RPBE run on single Mo adatom at an Ni-substituted close-packed step of Mo(110), with every second edge atom replaced by Ni (remark: the same calculation in r2SCAN+rVV10 missed its lab check on barriers; the adatom is metastable, as it's lower once it enters or rearranges the surface; the added element's arrangement is assumed) finished: barrier for descending the step by exchange, from its upper edge = 0.364 eV, Ehrlich-Schwoebel barrier by exchange (descent saddle less terrace saddle) = 0.234 eV
ωB97M-V//ωB97X-D3(BJ) run on gaseous Te(NH2)(NEt2), name: amido(diethylamido)tellurium finished: Te 5p share of the orbital emptied by vertical ionization = 86 %, N 2p share of the orbital emptied by vertical ionization = 7 %, root-mean-square radius of the orbital emptied by vertical ionization = 1.7 Å
DFT-r2SCAN run on luzonite Ga3AlAs4 [P-43m], Re on Al's site, an ordered alloy (remark: the spin is unsure) finished: local moment on the Re atom (charge -1, in its PAW sphere) = 0.45 μB
r2SCAN on HSE06 geometries run on rock-salt MgO, gallium-nitrogen pair (Ga_Mg–N_O), charge +1, spin 1/2, about C2v symmetry, nucleus: Mg with 5 O at 2.08 to 2.11 Å and 1 N at 2.22 Å, 2.22 Å from the atom with the most spin (remark: the isotropic part lacks core polarization) finished: isotropic ²⁵Mg hyperfine coupling a = 1.99 MHz, axial ²⁵Mg hyperfine coupling b (A∥ = a + 2b) = -0.14 MHz
DFT-r2SCAN run on non-crystalline In–Ga–Zn oxide with [In]:[Ga]:[Zn] = 5:1:3, O atom (bonded to 3 In and 1 Zn; 3.97 Å from the defect) at an O vacancy holding two H (charge 0; as two H on metals; the missing O was bonded to 2 In, 1 Ga and 1 Zn; nearest metals Zn at 2.1 Å, Ga at 2.1 Å, In at 2.2 Å, In at 2.3 Å and In at 3.4 Å) (remark: such values missed their lab check; a learned potential made the glass) finished: quadrupole coupling C_Q of ¹⁷O = 2.09 MHz, field-gradient asymmetry η = 0.73
HSE06+rVV10 on r2SCAN+rVV10 geometries run on one Sc atom on free-standing monolayer 1T-ZrS2 with two S vacancies, one in each face and as close as they can be (remark: not checked against measurements; may not be converged; the empty opening is metastable; a trap on the path costs more to leave; the highest hop lies on one face, not in the crossing) finished: barrier to pass through the sheet from where it lands = 1.09 eV
RPBE on rescaled r2SCAN geometries run on titanium silicide Ti5Si3 [P6_3/mcm, hexagonal], bound N–vacancy pair, with the vacancy on the Si site,, N coordination: 4 Ti, incl. E_f(V_Si) vs. elemental Si, N source: N2 gas (remark: not checked against measurements; a site further from the vacancy may bind it more) finished: solution energy (without zero-point energy) = 1.53 eV, solution energy (with zero-point energy from r2SCAN) = 1.51 eV
HISS run on wurtzite AlN, silicon-vacancy pair (Si_Al–V_Al), M_tot = 1 μ_B at q = -1, M_tot = 0 μ_B at q = -2, metastable state at q = -1 finished: mass-weighted displacement ΔQ between the charge states (-1/-2) = 1.31 amu^½ Å, largest displacement of an atom between the charge states (-1/-2) = 0.13 Å
r2SCAN with HSE06 band edges run on A-La2O3, interstitial zinc atom (remark: r2SCAN misplaces the host's 4f levels; a lower state may be missing; the host's gap may be too narrow) finished: transition level above valence band (0/-1) = 4.60 eV, transition level below conduction band (0/-1) = 0.68 eV, transition level above valence band (-1/-3) = 4.71 eV, transition level below conduction band (-1/-3) = 0.58 eV
PBEsol on HSE06 geometries run on SiO2-on-silicon system with (001) substrate orientation, Si dangling bond (backed by three Si, a model of the Pb1 centre) with added F (charge 0; at the interface; nearest its centre are F at 0.8 Å, Si at 0.8 Å and Si at 2.7 Å) in a stack (remark: atoms' shifts narrowly missed their lab check; one small model of the interface) finished: initial-state Si 2p binding-energy shift caused by the defect (mean over 2 atoms 4.3 Å from the defect's centre) = 0.03 eV, initial-state O 1s binding-energy shift caused by the defect (one atom 4.4 Å from the defect's centre) = -0.07 eV
DFT-r2SCAN run on tetragonal SrTiO3 [I4/mcm, tetragonal], vacancy-hydrogen pair (V_Sr–H_i), charge -1, Cs symmetry, local vibrational mode: the 2nd highest of 2, a bend or wag of H across its bond to O (remark: the perfect host has unstable modes in r2SCAN) finished: harmonic wavenumber = 890 cm-1, harmonic wavenumber (¹⁸O in place of ¹⁶O at an O 0.97 Å from the defect's H) = 886 cm-1
DFT-r2SCAN run on zinc-blende GaAs [F-43m, cubic], iridium-for-gallium substitution, charge +2, atom: As with 1 Ir at 2.37 Å and 3 Ga at 2.52 Å, 2.4 Å from the defect finished: Bader charge of As (ground state) = -0.33 e, change in the Bader charge of As (from the perfect crystal) = 0.34 e
r2SCAN+rVV10//rev-vdW-DF2 run on elementary step CC(CF3)O* + * → CF3CO* + C* on Ir(100) (remark: not checked against measurements) finished: reaction energy (each species adsorbed separately) = -1.04 eV
B3LYP-D4/C-PCM run on the aqueous cleavage of the Sn-O bond of Sn(CH3)(OH)2-OSn(OH)2CH3 (a cluster model of a tin-oxo resist) by HF with H3O⁺, 3 further explicit waters, etchant at 1 mol/L, its parts already together, a path on which the metal first binds the new group (remark: this method missed its lab check; the metal has fewer neighbors than in many solids, so may react far more easily than its film; the metal may hold too few waters; ωB97M-V's barriers on metals are below measured ones; forms with a further bridge, which can be much lower, were left out) finished: Gibbs energy rise at 25 °C (between the two points that set ωB97M-V's barrier) = 44.0 kJ/mol
DFT-HSE06 run on indium aluminum phosphide InAlP2 [P-4m2, tetragonal], silver-for-indium substitution finished: emission width at 300 K (electron capture at charge -1) = 0.24 eV
HSE06-D3(BJ) on r2SCAN+rVV10 geometries run on one CH4 molecule on a suspended h-BN monolayer with an H-passivated 13-atom hole (three rings sharing one B), one H on each of its 9 rim atoms (remark: r2SCAN+rVV10 missed its lab check on the few such cases measured; partly strain, at r2SCAN+rVV10's lattice constant) finished: barrier to pass through the sheet from its deepest physisorption well = 0.050 eV